Simulation summary

Formula & System & Functional & Remark & Core-level Ga 2p3/2 binding energy (from the vacuum level of the adsorbate-free surface, calibrated to one measured line) [eV] \\
\hline
amorphous InGaZnO$_4$ bearing 6.9 OH groups per square nanometer & surface Ga atom (bonded to 3 O, and to N of the adsorbate; 1.0 Å below the adsorbate-free surface's top heavy atom) beside the adsorbed product of the step O-H* + Ta(NtBu)(NEt2)3 → O-Ta(NtBu)(NEt2)2* + HNEt2, surface concentration Γ = 0.86 nm⁻² & r2SCAN ΔSCF on r2SCAN+rVV10 geometries & its lab check passed, but had no case like this; one small patch, and a learned potential made the glass; the surface is metastable, as it has a lower form; its calibration, in a metal, may not carry over; the product may have lower forms & 1121.95 \\
clean β-Ga$_2$O$_3$(010) slab & surface Ga atom (bonded to 5 O; 1.7 Å below the adsorbate-free surface's top heavy atom) beside reacted SiF4 (split into F3Si (on Ga and O) and F (on Ga)), surface concentration Γ = 0.73 nm⁻² & HSE06 ΔSCF on r2SCAN+rVV10 geometries & its lab check passed, but had no case like this; the surface is metastable, as it has a lower form; its calibration, in a metal, may not carry over; other products may be lower & 1124.03 \\
bare GaN(10-10) surface & surface Ga atom (bonded to 3 N, and to I of the adsorbate; 0.2 Å below the adsorbate-free surface's top heavy atom; one of 2 alike) beside intact adsorbed SiH2I2, surface concentration Γ = 1.01 nm⁻² & r2SCAN ΔSCF on r2SCAN+rVV10 geometries & its lab check passed, but had no case like this; its calibration, in a metal, may not carry over; at best metastable, as a reacted form is lower & 1122.10 \\